Computed values

rhombohedral ScRh₄Ga₃ (R3̄m) by HSE06 -> DOS within ~0.4 eV of E_F 0.220 states/eV per atom
monoclinic Ba₄PtPdBr₂ (P2/m), neutral point defect Va_{Pt}, supercell of 32 atoms by PBEsol -> DOS within ~0.4 eV of E_F 0.558 states/eV per atom
Ca2Ir3Si (R-3m), neutral Ca vacancy, 24-atom cell by HSE06 -> DOS within ~0.4 eV of E_F 0.462 states/eV per atom
CaMgIn (Pnma) by PBEsol -> DOS within ~0.4 eV of E_F 0.610 states/eV per atom
CaPdP (Amm2) by PBEsol -> DOS within ~0.4 eV of E_F 0.431 states/eV per atom
InBi (P4/nmm), Zr substituting for In, 1 in 16 by SOGGA -> DOS within ~0.4 eV of E_F 0.466 states/eV per atom
orthorhombic Mn₃Ir₄Ga (Pmmm), neutral point defect Va_{Ir} (next to 4 Ga, 4 Ir and 4 Mn), supercell of 32 atoms by PBEsol (remark: doubtful) -> DOS within ~0.4 eV of E_F 0.655 states/eV per atom, near-E_F spin polarization 3.06 %, net spin magnetization integrated over the cell 14.3 μB, maximum local spin moment 3.006 μB
monoclinic Ni₆AlTe₂ (Cm) by LDA -> DOS within ~0.4 eV of E_F 0.781 states/eV per atom
trigonal PdBiSe (P3m1), neutral point defect Se_{Pd}, supercell of 27 atoms by PBEsol -> DOS within ~0.4 eV of E_F 0.451 states/eV per atom
tetragonal Pt₉AuCu₂ (P4/mmm), point defect In_{Au}, sublattice concentration 1/4 by HSE06 -> DOS within ~0.4 eV of E_F 0.604 states/eV per atom
tetragonal V₄W₅ (I4/mmm), neutral vanadium-on-W antisite defect (14-fold site), supercell of 27 atoms by HISS -> DOS within ~0.4 eV of E_F 0.727 states/eV per atom
TaW3S5Se3 (P1), neutral Se-on-S antisite (site 2 of 5), 24-atom cell by N12 -> DOS within ~0.4 eV of E_F 0.246 states/eV per atom
monoclinic Tl₈Ga (C2/m) by r2SCAN -> DOS within ~0.4 eV of E_F 0.465 states/eV per atom
tetragonal ZrNiCuSi₂ (I4̄m2), point defect Nb_{Zr}, sublattice concentration 1/5 by r2SCAN+rVV10 -> DOS within ~0.4 eV of E_F 0.277 states/eV per atom
tetragonal Sc₂PdAg (P4/mmm) by r2SCAN+D3(BJ)-ATM -> DOS within ~0.4 eV of E_F 0.732 states/eV per atom
TiMoSeTe3 (P3m1), neutral Se vacancy (site 1 of 2), 36-atom cell by r2SCAN+rVV10 -> DOS within ~0.4 eV of E_F 0.469 states/eV per atom
As3Se2 (C2/m) by r2SCAN+D3(BJ) (remark: doubtful: the cells may differ in a second way, such as a distortion that only some of them made, so their differences needn't come from the stated change) -> DOS within ~0.4 eV of E_F 0.354 states/eV per atom
trigonal WVS₄ (P3̄m1), point defect Cr_{V}, sublattice concentration 1/6 by rVV10 -> DOS within ~0.4 eV of E_F 0.267 states/eV per atom, near-E_F spin polarization -38.57 %, net spin magnetization integrated over the cell 4.408 μB, maximum local spin moment 1.376 μB
tetragonal Sc₂Pt₉Zn (P4/mmm), neutral point defect Hᵢ, supercell of 24 atoms by MVS -> DOS within ~0.4 eV of E_F 0.571 states/eV per atom
full-Heusler ZrRu₂Sn, neutral point defect Ru_{Sn}, supercell of 32 atoms by rev-vdW-DF2 (remark: doubtful: the average over energy may be far from the value at the Fermi level itself, and can even change the other way) -> DOS within ~0.4 eV of E_F 0.420 states/eV per atom
SrMg6Ga2 (P4/mmm), neutral Sr vacancy, 36-atom cell by HSE06 -> DOS within ~0.4 eV of E_F 0.367 states/eV per atom
hexagonal FeCo₇ (P6̄m2) by HSE06 -> DOS within ~0.4 eV of E_F 0.457 states/eV per atom, near-E_F spin polarization -54.69 %, maximum local spin moment 3.090 μB
monoclinic SnPt₂S₂Se₄ (Cm), neutral point defect Va_{Se} (site 1 of 4), supercell of 36 atoms by rVV10 (remark: doubtful: the average over energy may be far from the value at the Fermi level itself, and can even change the other way) -> DOS within ~0.4 eV of E_F 0.308 states/eV per atom
SnGe (R3m) by LDA -> DOS within ~0.4 eV of E_F 0.093 states/eV per atom
orthorhombic BaCuMnSe₃ (Cmcm), neutral point defect Mnᵢ, supercell of 36 atoms by BLYP -> DOS within ~0.4 eV of E_F 0.315 states/eV per atom, near-E_F spin polarization 88.92 %, net spin magnetization integrated over the cell 31 μB, maximum local spin moment 4.023 μB
Pt2Ni2Cu5Al (C2), Au substituting for Cu (next to 2 Al, 6 Cu, 2 Ni and 2 Pt), 1 in 15 by HSE06 -> DOS within ~0.4 eV of E_F 0.344 states/eV per atom
B1 yttrium monosulfide, point defect Te_{S}, sublattice concentration 1/16 by r2SCAN -> DOS within ~0.4 eV of E_F 0.455 states/eV per atom
tetragonal ScPt₆Al (P4/mmm), neutral point defect Pt_{Al}, supercell of 32 atoms by PBEsol -> DOS within ~0.4 eV of E_F 0.733 states/eV per atom
tetragonal Nb₃WMo₄ (P4/mmm), neutral point defect Va_{Mo} (14-fold site), supercell of 32 atoms by rMS-RPBEl -> DOS within ~0.4 eV of E_F 0.695 states/eV per atom
tetragonal Co₅Pd₃ (I4/mmm) by PBEsol+SOC -> DOS within ~0.4 eV of E_F 1.139 states/eV per atom, maximum local spin moment 1.812 μB, max. abs. orbital moment on a single atom 0.095 μB
UGeTe (I4/mmm), neutral Te vacancy, 30-atom cell by PBEsol -> DOS within ~0.4 eV of E_F 2.152 states/eV per atom, near-E_F spin polarization 76.09 %, net spin magnetization integrated over the cell 20.22 μB, maximum local spin moment 1.891 μB
hexagonal Y₃O (P6₃22), neutral point defect Nᵢ, supercell of 24 atoms by r2SCAN+D3(BJ) -> DOS within ~0.4 eV of E_F 1.045 states/eV per atom